DFT results

- hexagonal gallium mononitride, F_{i}–As_{N} pair, charge 0, spin 1/2, about Cs symmetry, nucleus: Ga with 3 N at 1.93 to 1.95 Å, 1 F at 2.15 Å and 1 As at 2.40 Å, 2.4 Å from the atom with the most spin: PBEsol on HSE06 geometries (remark: this charge is never the stable one; the isotropic part lacks core polarization) isotropic hf interaction constant a of ⁶⁹Ga 39.2 MHz, axial hyperfine coupling constant b of ⁶⁹Ga (with A∥ = a + 2b) 19.2 MHz